Calculated properties

formula  symmetry  case  method  remark  result
YIrP  P-6m2  no spin  r2SCAN meta-GGA  -  mean atomic volume 18.9 Å³ per atom
L12 TaRh₃  -  -  r2SCAN meta-GGA  -  magnetic moment 0.00 Bohr magnetons per atom
Li₄TiO₄  Cmcm  gap: G0W0  the Bethe-Salpeter equation (on r2SCAN's bands)  -  lowest singlet exciton binding energy from the Bethe–Salpeter equation 2.419 eV; splitting between the lowest singlet and the lowest bright exciton 452 meV; energy spacing from the lowest singlet exciton (S_1) to the first nondark one 187 meV; total oscillator strength density of the lowest-lying bright exciton 0.40 per nm³; first bright exciton's oscillator strength in its most strongly absorbed polarisation 1.2 per nm³; ΔE_ST 144.5 meV
Na₃PO₄  P2₁/m  -  a learned potential, harmonic, on a structure that the potential relaxed and DFT didn't  -  lowest Γ-point optical phonon frequency from a machine-learned potential (negative if imaginary) 64 cm^-1; ω_max(Γ) (MLIP, no LO-TO splitting) 1095 cm^-1; lowest cell-doubling zone-boundary phonon frequency (MLIP, imaginary modes shown as negative) 26 cm^-1; frequency of the most unstable phonon mode with a machine-learned interatomic potential (negative, or 0 if all modes are stable) 0 cm^-1; phonon ω_max (MLIP) 1140 cm^-1; ⟨ω_ph⟩ (ML potential) 401 cm^-1
CuGaSi2As4  I-42m  -  HSE06 hybrid DFT  -  calculated band-gap energy 0.60 eV
YScIr₂  P4/mmm  -  r2SCAN meta-GGA  -  mean atomic volume 18.2 Å³ per atom
CdAlSbTe  Pmn2₁  -  at 0 K, r2SCAN  -  max. clamped EO coefficient r_ij 4.56 pm/V; maximum n³r (clamped) 121.7 pm/V; best-direction ratio of clamped n³r to the dielectric constant along the field 10.67 pm/V
NaMgSb  Pnma  -  r2SCAN+rVV10  -  m*_DOS,e 1.44 m0; electron effective mass in the lightest direction 0.40 m0; maximum directional electron effective mass 0.70 m0; interband spacing to the next-higher band at the electron band edge 0.73 eV; hole DOS mass 1.15 m0; hole effective mass in the lightest direction 0.28 m0
Li₄CaAs₂  P6₃/mmc  -  HSE06 hybrid DFT  -  calculated band-gap energy 1.41 eV
Ti₂SbTe  P6̄m2  -  DFT (PBEsol)  -  ρ_calc 6.80 g cm⁻³; density of states at the Fermi energy 0.97 per eV per atom
Li3PS4  Pna21  temperature: 300  Boltzmann equation in r2SCAN  -  average κ_L (r2SCAN, 300 K) 1.31 W m-1 K-1; lowest principal lattice thermal conductivity at room temperature from the phonon Boltzmann equation with r2SCAN force constants 1.23 W m-1 K-1; r2SCAN Boltzmann-transport lattice thermal conductivity anisotropy (highest/lowest direction) at room temperature 1.16; mean fractional phonon linewidth at room temperature from r²SCAN Boltzmann transport calculations 5.4 %; off-diagonal share of the lattice thermal conductivity at room temperature from r2SCAN Boltzmann transport 20 %
Be(N₃)Cl  Pmma  -  r2SCAN+rVV10  -  magnetic moment 0.00 Bohr magnetons per atom
Li₂SiS₃  Cmc2₁  -  r2SCAN meta-GGA  without LO-TO splitting  highest Γ-point phonon frequency 593 cm^-1
cubic TlCdF₃  -  -  r2SCAN meta-GGA  -  ε_inf 3.04; lowest zone-centre optical mode frequency -45 cm^-1; maximum zone-center phonon frequency with LO-TO splitting 465 cm^-1
BiTiSbO6  P312  -  r2SCAN meta-GGA  -  formation energy from the elements -2.09 eV atom⁻¹
Li₂AgCl₃  P3̄m1  -  r2SCAN meta-GGA  -  mean atomic volume 18.4 Å³ per atom